{"formula": "LiTa₂NbO₈", "sg": "Cm", "xc": "DFT (r2SCAN)", "mean separation ⟨d⟩ between niobium and its 5 closest neighbors [Å]": 1.956, "mean separation ⟨d⟩ between tantalum and its 5 closest neighbors [Å]": 1.962}